Calculated properties

formula, method, remark, migration energy of the Ru–vacancy pair on Ir sites along [-111] [eV], migration energy of the Ru–vacancy pair on Ir sites along [1-45] [eV]
in-plane diffusion of Ru in the Σ = 7 (321)[-111] symmetric tilt grain boundary of Ir (fcc), r²SCAN, this method missed its lab check, 1.46, 1.48